{"compound": "GeCSi2O8", "space_group": "P3, No. 143", "method": "PBEsol", "remark": "doubtful: it includes the strain energy of another functional's geometry", "enthalpy of mixing ΔH_mix from the P321 end members GeSiO4 and CSiO4 [meV/atom]": -67.71}